First-principles data

Compound	Space group	Case	Theory	Remark	Result
MgYAuCu	F$\bar{4}$3m	-	PBEsol	-	min. optical phonon freq. at Γ (imag. as negative) 70.92 cm^-1; electron mean free path λ (300 K) 4.193 nm
InGa3Sb4	I-42m	-	LDA	-	c$_{44}$ 37.81 GPa; maximum zone-centre phonon frequency ω$_{max}$ of the modelled cell 226.3 cm^-1; isotropic Poisson ratio (VRH) 0.264; Vickers hardness predicted by an empirical model 4.499 GPa; longitudinal sound speed in the polycrystalline material 4.034 km/s; transverse sound velocity v$_t$ of the polycrystalline aggregate 2.283 km/s
Cs4TlBr5	I4	-0.5% biaxial strain in the (001) plane	PBEsol	-	average volume per atom 43.9 Å3/atom
Hf$_3$TaS$_6$Se$_2$	C2/m	-	M11-L	-	average DOS within approximately ±0.4 eV of the Fermi level 0.390 states/eV per atom
NiCu	Amm2	lattice fixed to that of RhCu	HSE06	-	net magnetization 0.50 μB/atom
Cs₂K₂OIBr	I4mm	-	PBEsol	doubtful: two programs disagree under PBEsol	isotropic Poisson ratio (VRH) 0.304
Ba2SrNa	P4mm	on the lattice of Ba2SrCa	PBEsol	-	phonon-limited in-plane resistivity ρ$_{ab}$ at 300 K 55.48 micro-ohm cm; ρ$_c$ (phonon-limited, 300 K) 91.36 micro-ohm cm; electron-phonon coupling strength λ 0.390; electron mean free path λ (300 K) 5.199 nm
W$_2$PtNi	Pmm2	-	PBEsol	-	formation energy per atom -0.11 eV/atom
Y2HfN	Immm	-	PET-OMat-S (machine-learned potential)	-	incompressibility 76 GPa
Ti$_2$Ta$_5$Mo	I4/mmm	-	TM	-	calculated energy gap 0.00 eV
Ta$_3$VCr$_8$	P$\bar{4}$m2	-	r2SCAN	-	average DOS within approximately ±0.4 eV of the Fermi level 1.014 states/eV per atom
AuZn$_2$Ga	P4/mmm	-	HSE06	-	average DOS within approximately ±0.2 eV of the Fermi level 0.208 states/eV per atom
LuHfZr2N	P4/mmm	-	PBEsol	-	c$_{33}$ 222.7 GPa; c$_{44}$ 81.52 GPa; directionally averaged bare plasma frequency 4.015 eV; free-carrier plasma energy in the ab plane 4.137 eV; ħω_p,c 3.758 eV; directionally averaged resistivity–mean free path product 11.54 10⁻¹⁶ Ω m²
GaSbO3	R3m	-	r2SCAN	-	average volume per atom 12.7 Å3/atom
FrAuS	Cmcm	-	r2SCAN+rVV10	-	average volume per atom 37.4 Å3/atom
ordered Sn$_{0.3}$Si$_{0.7}$	R3m	-	GFN1-xTB (tight binding)	-	c$_{44}$ 23.26 GPa; isotropic Poisson ratio (VRH) 0.318; Vickers hardness predicted by an empirical model 4.132 GPa; longitudinal sound speed in the polycrystalline material 5.274 km/s; transverse sound velocity v$_t$ of the polycrystalline aggregate 2.727 km/s; θ$_D$^el 311.1 K